DFT results

Task: estimate the DFT-r2SCAN result for Cu substituting for Co at the Σ5 (310)[001] symmetric tilt grain boundary in fluorite CoSi2 (substituting on the most compressed Co site, one solute atom per 0.89 nm²) (remark: not checked against measurements).
Answer: segregation energy from a substitutional site in bulk CoSi2 (negative if bound) 0.37 eV

Task: estimate the DFT-r2SCAN result for W replacing Si at the coincidence-lattice interface between Si-terminated CoSi2(111) and β-Si3N4(0001) (substituting for Si 0.7 Å from the interface plane, one solute atom per 0.49 nm², matched at 4:1 surface cells, rotated by 0°, Si3N4 strained by -1.2% and -1.2%) (remark: not checked against measurements; an idealized interface, with no sites tried inside the Si3N4).
Answer: segregation energy from a substitutional site in bulk CoSi2 (negative if bound) 0.38 eV

Q: What does RPBE give for arsenic substituted for silicon at the coincidence interface between silicon-terminated CoSi2(111) and nitrogen-terminated WC-structured TaN(0001) (1 solute per 0.86 nm², 7:12 surface unit cell match, twist angle 10.9°, TaN strain -2.2% and -2.2%) (remark: not checked against measurements; an idealized interface, with no sites tried inside the TaN; a lower structure may exist; the clean interface may be only metastable)?
A: The segregation energy from a substitutional site in bulk CoSi2 (negative if bound) (most stable site) is -0.33 eV.